compound  space group  functional  result
CsK3Au2BiSb  Pm  r2SCAN+D4  volume 36.4 Å³/atom
Ga3Mg  Pm-3m  MN12-SX  density of states within about 0.2 eV of the Fermi level 0.303 states/eV per atom; mean Fermi velocity 13.92 10⁵ m/s
CsI3K2  P-3m1  DFT (LDA)  volume 43.8 Å³/atom
CrTiAs2  P-3m1  optPBE-vdW  formation energy -0.53 eV/atom